## diamond cubic Si in Fd-3m, No. 227, C interstitial defect, charge -1, spin 1/2, about Cs symmetry, nucleus: Si with 1 C at 1.81 Å and 3 Si at 2.32 to 2.44 Å, 2.71 Å from the atom with the most spin
r2SCAN on HSE06 geometries results
remark: the isotropic part lacks core polarization
Fermi-contact hyperfine coupling a for silicon-29: -41.2 MHz
²⁹Si dipolar hyperfine coupling T (A∥ = a_iso + 2T): -1.18 MHz

## β-Si3N4, C–C defect pair (C_N–C_N), charge -1, spin 1/2, on the N site with 3 Si at a mean 1.73 Å and the N site with 3 Si at a mean 1.73 Å, about C3h symmetry, nucleus: Si with 4 N at 1.73 Å, 3.88 Å from the atom with the most spin, mean of 3 alike
r2SCAN on HSE06 geometries results
remark: this charge is never the stable one; the isotropic part lacks core polarization
Fermi-contact hyperfine coupling a for silicon-29: 0.97 MHz
²⁹Si dipolar hyperfine coupling T (A∥ = a_iso + 2T): 0.17 MHz

## 4H-SiC in P63mc, B on C's site next to F on C's site, 4H polytype, charge +1, spin 1/2, on the quasi-cubic site of C and the quasi-cubic site of C, about C1 symmetry, nucleus: Si with 4 C at 1.87 to 1.89 Å, 2.91 Å from the atom with the most spin
PBEsol on HSE06 geometries results
remark: this charge is never the stable one; the isotropic part lacks core polarization
Fermi-contact hyperfine coupling a for silicon-29: -30.6 MHz
²⁹Si dipolar hyperfine coupling T (A∥ = a_iso + 2T): -1.59 MHz